compound  symmetry  method  result
orthorhombic Gd3IO8  No. 63  r2SCAN  sizes of spin moments (with spin-orbit coupling, Gd) 6.83 μB
Y2IrO6  P42/mnm  r2SCAN  sizes of spin moments (with spin-orbit coupling, Ir) 1.07 μB; sizes of spin moments (with spin-orbit coupling, O) 0.15 μB
monoclinic Li2ScPuSe4  No. 10  r2SCAN  sizes of spin moments (with spin-orbit coupling, Pu) 4.59 μB; net spin moment (with spin-orbit coupling) 4.85 μB per formula unit
orthorhombic CeYTe6  No. 38  r²SCAN+rVV10  sizes of spin moments (with spin-orbit coupling, Ce) 0.90 μB; net spin moment (with spin-orbit coupling) 0.88 μB per formula unit
tetragonal LiFePuO6  No. 102  r²SCAN+U  sizes of spin moments (with spin-orbit coupling, Fe) 3.20 μB; sizes of spin moments (with spin-orbit coupling, Pu) 1.22 μB; net spin moment (with spin-orbit coupling) 4.97 μB per formula unit
tetragonal Nb2VAuN  No. 123  r2SCAN  sizes of spin moments (with spin-orbit coupling, V) 1.32 μB
CrSnS3  R-3  r²SCAN+rVV10  sizes of spin moments (with spin-orbit coupling, Cr) 2.74 μB
orthorhombic HfFeB3  No. 63  r2SCAN  sizes of spin moments (with spin-orbit coupling, Fe) 2.14 μB
tetragonal Sc2Ti2BiSb  No. 107  r2SCAN  sizes of spin moments (with spin-orbit coupling, Ti) 1.21 μB
trigonal BaGaIrO6  No. 149  r2SCAN  sizes of spin moments (with spin-orbit coupling, Ir) 0.60 μB
YWMnSi2  I-4m2  r2SCAN  sizes of spin moments (with spin-orbit coupling, W) 0.17 μB; sizes of spin moments (with spin-orbit coupling, Mn) 3.12 μB; net spin moment (with spin-orbit coupling) 2.57 μB per formula unit
monoclinic TlCr2Cl6  No. 11  r²SCAN+U+rVV10  sizes of spin moments (with spin-orbit coupling, Cr) 3.14 μB; net spin moment (with spin-orbit coupling) 7.00 μB per formula unit